Computed values

Li$_4$Ni$_3$Fe(PO$_4$)$_4$ (Pm)
functional: r²SCAN+U shifted to the HSE06 gap
refractive index extrapolated to infinite wavelength: 1.73
ion-clamped dielectric constant: 2.98
optical constant n at 589 nm: 1.75
optical anisotropy Δn in the long-wavelength limit: 0.020
Δn(589 nm): 0.020
Abbe value: 52